Simulation summary

Calculations on orthorhombic Ti6Sn5 with r²SCAN yield a states at the Fermi level of 0.67 per eV per atom.
Calculations on LaFeGa3 (Pm-3m) with r²SCAN yield a states at the Fermi level of 0.33 per eV per atom.
Calculations on Cr5Ge3 (I4/mcm, #140) with r²SCAN yield a states at the Fermi level of 0.62 per eV per atom.
With r²SCAN, we obtain for LaRh2Si (Cmcm, #63) a states at the Fermi level of 0.40 per eV per atom.
Calculations on Ba2Sr3In5Sn (P-6m2) with r²SCAN yield a states at the Fermi level of 0.31 per eV per atom.
With r²SCAN, we obtain for TiNbZn (P4/nmm, #129) a states at the Fermi level of 0.70 per eV per atom.
Calculations on BaAu10Al2 (Fmmm) with r²SCAN yield a states at the Fermi level of 0.23 per eV per atom.
With r²SCAN, we obtain for Hf3PTe3 (I4132, #214) a states at the Fermi level of 0.20 per eV per atom.
Calculations on BaMgGa2 (P21/m, #11) with r²SCAN yield a states at the Fermi level of 0.38 per eV per atom.
Calculations on Sc4MgRu3 (P4/mmm, #123) with r²SCAN yield a states at the Fermi level of 0.50 per eV per atom.
Calculations on TiCo2Pt (P4/mmm) with r²SCAN yield a states at the Fermi level of 0.56 per eV per atom.
Calculations on VCoIrZn (F-43m, #216) with r²SCAN yield a states at the Fermi level of 0.40 per eV per atom.
With r²SCAN, we obtain for Co2AuSn4 (R-3m, #166) a states at the Fermi level of 0.47 per eV per atom.
Calculations on TiMo4Cr (C2/m, #12) with r²SCAN yield a states at the Fermi level of 0.55 per eV per atom.
Calculations on Ni5ZnSb (P4/mmm, #123) with r²SCAN yield a states at the Fermi level of 0.62 per eV per atom.
With r²SCAN, we obtain for CaAu4In2Al (R-3m, #166) a states at the Fermi level of 0.30 per eV per atom.
With r²SCAN, we obtain for La5MgSn3 (P63/mcm, #193) a states at the Fermi level of 0.55 per eV per atom.
With r²SCAN, we obtain for TaSb2 (I4/mcm, #140) a states at the Fermi level of 0.59 per eV per atom.
With r²SCAN, we obtain for NiSc6S4 (Cmcm, #63) a states at the Fermi level of 0.46 per eV per atom.
With r²SCAN, we obtain for La2IrGa3 (Fmmm, #69) a states at the Fermi level of 0.66 per eV per atom.
With r²SCAN, we obtain for CrFeB (Ima2, #46) a states at the Fermi level of 0.37 per eV per atom.
Calculations on Fe2NiRh (Cmmm) with r²SCAN yield a states at the Fermi level of 0.75 per eV per atom.
Calculations on La2CoNi3Sb4 (P-4m2, #115) with r²SCAN yield a states at the Fermi level of 0.32 per eV per atom.
With r²SCAN, we obtain for NbCo2B (P21/c) a states at the Fermi level of 0.45 per eV per atom.